Simulation summary

We ran GGA-PBEsol on Mg2GaVP4 in I-4 and found that its lattice constant a is 5.716 Å and its lattice constant c is 10.67 Å.

We ran DFT-LDA on a substitutional Ge impurity at the Ga site (Ge_Ga) (site 3 of 3) in monoclinic Mg2ScGa3O8 in Cm (1 out of 6) (remark: doubtful: it includes the strain energy of another functional's geometry) and found that its substitution energy is 2.03 eV.

We ran r²SCAN on the (100) D022 VPt3 surface in I4/mmm (t_film = 3.8 Å) and found that its density of states within about 0.2 eV of the Fermi level is 0.959 states/eV per atom, its spin polarisation near the Fermi level is 38.05 % and its largest spin moment on one atom is 1.162 μB.

When a neutral missing Cu atom (v_Cu) (site 2 of 3) in orthorhombic PtCu3Al8 in C222 (36-atom supercell, referenced to the pure elements) is calculated with GGA-PBEsol, the formation energy is 1.10 eV.